First-principles data

At the PET-MAD-S 1.6 (machine-learned potential) level, Sr substituting for W in delta-WN (space group P-6m2) (1 in 18) shows a substitutional energy of -0.45 eV.
According to r²SCAN+rVV10, a Zn-on-Au substitution in Cs5AuAs2 (space group R-3m, No. 166) (1/4 substitution) (remark: doubtful) has a substitutional energy of 1.04 eV.
At the mBEEF level, an Os-on-Fe substitution in TiFeO4 (space group I-4m2, No. 119) (1/5 substitution) (remark: doubtful: it includes the strain energy of another functional's geometry) shows a substitutional energy of 0.04 eV.
According to PET-OMAD-S (machine-learned potential), an As-on-P substitution (site 5 of 5) in InGa2B2P5 (space group R3m, No. 160) (1/15 substitution) has a substitutional energy of 0.58 eV.
According to rSCAN, a Br-on-S substitution (site 1 of 3) in Sr2Hf3S8 (space group C2/m, No. 12) (1/16 substitution) (remark: doubtful: it includes the strain energy of another functional's geometry) has a substitutional energy of 0.95 eV.
According to PBEsol, an Ir-on-Fe substitution (next to 2 Fe and 6 Si) in diiron silicide (Fe2Si) (space group P-3m1, No. 164) (1/24 substitution) has a substitutional energy of 0.16 eV.
At the PBEsol level, a P-on-O substitution (site 1 of 14) in lanthanum pyrosilicate (La2Si2O7) (space group P1, No. 1) (1/28 substitution) shows a substitutional energy of 6.58 eV.
According to r²SCAN+SOC, a Zr-on-Nb substitution (site 1 of 3) in Nb3V2C2N3 (space group P3m1, No. 156) (1/12 substitution) has a substitutional energy of 0.52 eV.
At the r²SCAN+SOC level, an Ag-on-Cu substitution (site 2 of 2) in Cu2I3 (space group Cc, No. 9) (1/12 substitution) (remark: doubtful: it includes the strain energy of another functional's geometry) shows a substitutional energy of 0.04 eV.
According to r2SCAN, a Ru-on-Rh substitution (site 2 of 2) in HfNbRh6 (space group P-6m2, No. 187) (1/18 substitution) has a substitutional energy of 0.66 eV.
According to PBEsol, Zr substituting for Ta in TaNb2Ge6 (space group C222) (1 in 4) has a substitutional energy of -0.96 eV.
According to HSE06, a Zr-on-Hf substitution in HfNb2P (space group Cmcm, No. 63) (1/6 substitution) has a substitutional energy of -0.12 eV.
At the r2SCAN level, a Br-on-S substitution (site 1 of 4) in Cd5ZnS4Se2 (space group P1, No. 1) (1/8 substitution) shows a substitutional energy of 1.13 eV.
According to SevenNet-l3i5+D3(BJ) (machine-learned potential), a Re-on-In substitution in pyrochlore indium digermanate (1/8 substitution) has a substitutional energy of 4.03 eV.
According to PET-OMAD-S (machine-learned potential), a Ga-on-In substitution (site 1 of 2) in In3Te4 (space group R-3m, No. 166) (1/12 substitution) (remark: doubtful: it includes the strain energy of another functional's geometry) has a substitutional energy of 0.28 eV.
At the r2SCAN level, Pb substituting for Sn in D019 Ti3Sn (space group P63/mmc) (1 in 6) shows a substitutional energy of 0.82 eV.
According to PBEsol, an In-on-Sn substitution (site 5 of 5) in Sn5Ge3Si4 (space group Pm, No. 6) (1/10 substitution) has a substitutional energy of 0.16 eV.
At the SCAN+rVV10 level, a Sb-on-Nb substitution (8-fold site) in hexagonal pentaniobium trisilicide (1/20 substitution) (remark: doubtful: it includes the strain energy of another functional's geometry) shows a substitutional energy of 3.59 eV.
According to MS2, a Cr-on-Mg substitution in cubic trimagnesium dinitride (1/24 substitution) (remark: doubtful: it includes the strain energy of another functional's geometry) has a substitutional energy of 1.89 eV.
At the PBEsol level, Ta substituting for V in VW2GeSi5 (space group I4mm) (1 in 4) shows a substitutional energy of 0.17 eV.
According to rVV10, a Si-on-Ga substitution in gallium(II) iodide (GaI2) (space group C2/m, No. 12) (1/8 substitution) (remark: doubtful) has a substitutional energy of 1.24 eV.
At the SevenNet-0 (machine-learned potential) level, a Ge-on-Si substitution in ordered ZnSn0.5Si0.5N2 (space group Pmn21, No. 31) (1/4 substitution) shows a substitutional energy of 2.29 eV.
At the MS2 level, a Sb-on-Si substitution (site 2 of 2) in ordered Ba0.5Sr0.5MgSi (space group P4mm, No. 99) (1/16 substitution) (remark: doubtful: it includes the strain energy of another functional's geometry) shows a substitutional energy of -1.06 eV.
According to LDA, a Pb-on-Ga substitution in Zr4GaGe7 (space group C2, No. 5) (1/4 substitution) (remark: doubtful: it includes the strain energy of another functional's geometry) has a substitutional energy of 1.10 eV.